{"formula": "Bi2Se2IBr", "sg": "Pm, no. 6", "xc": "DFT (LDA)", "bulk modulus [GPa]": 23}
{"formula": "KRbNa2S2", "sg": "P4mm", "xc": "PET-OMAD-S+D3(BJ) (machine-learned potential)", "bulk modulus [GPa]": 28}